DFT results

formula	symmetry	case	functional	remark	result
ZrPd2Si2	I4/mmm	As substituting for Si, 1 in 10	r2SCAN	-	substitution energy 0.57 eV
KBe<sub>2</sub>BO<sub>3</sub>F<sub>2</sub>	#155	Rb on the K site, on 1 of 4 sublattice sites	r2SCAN	-	lattice constant a 4.434 Å; lattice constant c 18.76 Å; mean distance from the doped site to its 6 nearest neighbours 2.823 Å; change in volume per atom 1.978 %
potassium monophosphide (KP)	#19	(100) surface plane, 12.0 Å thin film	HSE06	-	electron affinity 2.43 eV
CoPdNi(100) surface	#12	10.6 Å thin film	r²SCAN+rVV10	-	work function 4.66 eV
MgLa2IrO6	-	(010) film, about 8 Å thick	SOGGA	-	density of states within about 0.2 eV of the Fermi level 0.377 states/eV per atom; spin polarisation near the Fermi level -68.81 %; largest spin moment on one atom 0.579 μB
In<sub>5</sub>N<sub>2</sub>PAs<sub>2</sub>(100) surface	#44	7.8 Å thin film	r2SCAN	-	electron affinity 4.31 eV
orthorhombic cadmium stannate	-	Be on the Sn site, on 1 of 4 sublattice sites	r²SCAN0	-	calculated gap between filled and empty levels 2.205 eV; net spin moment of the cell 2 μB; largest spin moment on one atom 0.679 μB
stillwellite-type strontium borophosphate	-	neutral vacancy on the O sublattice (next to 1 P), cell size N<sub>atoms</sub> = 24	HSE06	-	calculated widest gap near the Fermi level 6.163 eV; calculated gap between filled and empty levels 6.163 eV
Cs<sub>2</sub>TaBr<sub>6</sub>	#225	-	PBEsol	-	density of states within about 0.4 eV of the Fermi level 0.747 states/eV per atom
LaAsTe	#62	-	vdW-DF3-opt2	doubtful: it includes the strain energy of another functional's geometry	formation energy -1.34 eV/atom
CdZn4SeTe4	Cm	neutral Zn vacancy (site 1 of 4), 30-atom cell, from the pure elements	SevenNet-l3i5 (machine-learned potential)	-	formation energy 1.91 eV
FeRhS<sub>4</sub>	#14	-	PBEsol+DMFT	-	calculated band gap 0.00 eV
Na<sub>2</sub>CdSTe(11-20) surface	#156	6.8 Å thin film	N12-SX	-	ionization energy 5.12 eV
Ti<sub>4</sub>C<sub>3</sub>Sb	#194	P on the C site (site 1 of 2), doped with 16.7% phosphorus	MVS	-	density of states within about 0.4 eV of the Fermi level 0.429 states/eV per atom
Si<sub>7</sub>Ge<sub>2</sub>Sn<sub>5</sub>	#1	-	HISS	-	calculated widest gap near the Fermi level 0.582 eV; calculated gap between filled and empty levels 0.582 eV
calcium pyrovanadate (Ca<sub>2</sub>V<sub>2</sub>O<sub>7</sub>)	#12	(110) surface plane, 11.2 Å thin film	PBEsol	-	electron affinity 3.59 eV
RhGa<sub>4</sub>(101) surface	#114	7.9 Å thin film	MS-B86bl	-	work function 3.79 eV
H<sub>2</sub>Cd<sub>2</sub>O<sub>3</sub>	#164	-	SevenNet-l3i5+D3(BJ) (machine-learned potential)	-	volume 11.3 Å³/atom
Y<sub>2</sub>PTe	#166	-	r2SCAN	-	density of states within about 0.4 eV of the Fermi level 0.347 states/eV per atom
kyanite (Al2SiO5)	P-1	Bi substituting for Si (site 1 of 2), 1 in 4	HLE16	-	net spin moment of the cell 0.999 μB; largest spin moment on one atom 0.253 μB
Tl<sub>3</sub>WO<sub>3</sub>F<sub>3</sub>	#146	-	HSE06	doubtful: it relaxed to a cell whose proportions differ from the given one's by over 8%	calculated band gap 4.60 eV
Y<sub>4</sub>AuAg<sub>3</sub>	#123	neutral Y self-interstitial, 32-atom cell, chemical potentials of the pure elements	PET-OMat-S (machine-learned potential)	-	formation energy 3.29 eV
BaGa5	P6/mmm	(10-10) surface, 7.9 Å film	BEEF-vdW	doubtful	density of states within about 0.2 eV of the Fermi level 0.310 states/eV per atom
SrSbO<sub>2</sub>Cl	#63	-	r2SCAN	-	volume 18.8 Å³/atom
Ta4Nb4Mo	I4/mmm	-	HSE06	doubtful: it includes the strain energy of another functional's geometry	formation energy -0.06 eV/atom
nickel monosilicide (NiSi)	#59	-	SCAN	-	density of states within about 0.4 eV of the Fermi level 0.259 states/eV per atom
NiPtAl2O8	Pmmm	-	TPSS	-	density of states within about 0.4 eV of the Fermi level 0.522 states/eV per atom
Tl<sub>4</sub>ZrS<sub>4</sub>	#12	Zn on the Tl site (4-fold site), on 1 of 12 sublattice sites	optPBE-vdW	doubtful: it includes the strain energy of another functional's geometry	substitution energy 0.92 eV
CdHgSSe(100) surface	#31	4.2 Å thin film	r2SCAN	-	electron affinity 3.91 eV
lithium niobite (LiNbO<sub>2</sub>)	#194	-	HSE06	-	calculated widest gap near the Fermi level 2.422 eV; calculated gap between filled and empty levels 2.422 eV
SnGe<sub>2</sub>SSe<sub>5</sub>	#8	-	r²SCAN+D3(BJ)	-	shear modulus (Hill average) 21.56 GPa; Young's modulus (Hill average) 54.08 GPa; energy of mixing from Sn3SSe5 and Ge3SSe5 in the P31m structure 12.79 meV/atom; Poisson's ratio (Hill average) 0.254
Sr<sub>2</sub>MgZn	#160	Sn on the Mg site, on 1 of 7 sublattice sites	r2SCAN	-	substitution energy -1.57 eV